DFT results

## trigonal V3MnCl8 (P-3m1), temperature: 300
Boltzmann equation in r²SCAN+U+rVV10 results
remark: without scattering by spins
mean lattice thermal conductivity in r2SCAN+U with dispersion forces at 300 K: 9.7 W/(m K)
lattice thermal conductivity in its worst direction at 300 K by the Boltzmann equation in r2SCAN+U: 0.69 W/(m K)
ratio of the best direction's lattice thermal conductivity to the worst's at 300 K by the Boltzmann equation in r2SCAN+U: 20.58

## orthorhombic MoCoTeO6 (P2_12_12)
Boltzmann equation in r²SCAN+U+rVV10 results
remark: without scattering by spins
mean lattice thermal conductivity in r2SCAN+U with dispersion forces at 300 K: 2.6 W/(m K)